otherwise hydrogen-covered (110) surface of silicon, reaction Si2Cl6(g) → Si2Cl5* + Cl* (dissociative adsorption) at two bonded surface atoms (bare Si and bare Si), simulation cell of area 1.25 nm² / transition-state theory on RPBE//r2SCAN+rVV10 (remark: r2SCAN+rVV10 missed its lab check on barriers) / log10(r/s⁻¹) per free site from the gas at 1 Torr and 400 °C: -6.6 / log10(r/s⁻¹) per free site from the gas at 1 Torr and 600 °C: -5.0 / log10(r/s⁻¹) per free site from the gas at 1 Torr and 800 °C: -4.0 / log10(r/s⁻¹) per free site from the gas at 1 Torr and 1000 °C: -3.2
α-cristobalite SiO₂(101) surface with 4.9 single silanols/nm², etch step (*O)3Si(NH2) + HCl(g) → (*O)2SiCl(NH2) + *OH (HCl breaking the Si-O back bond), in-plane cell area of 1.63 nm² / transition-state theory on HSE06-D3(BJ)//r2SCAN+rVV10 with a CCSD(T) cluster correction (remark: r2SCAN+rVV10 missed its lab check on barriers) / log10(r/s⁻¹) for barrier crossing per vacant site from the gas at 1 Torr and 25 °C: -21.2 / log10(r/s⁻¹) for barrier crossing per vacant site from the gas at 1 Torr and 250 °C: -11.3 / log10(r/s⁻¹) for barrier crossing per vacant site from the gas at 1 Torr and 600 °C: -5.9 / log base 10 of the per-second reaction rate constant of the adsorbed species at 25 °C: -17.6 / log base 10 of the per-second reaction rate constant of the adsorbed species at 250 °C: -5.2 / log base 10 of the per-second reaction rate constant of the adsorbed species at 600 °C: 1.4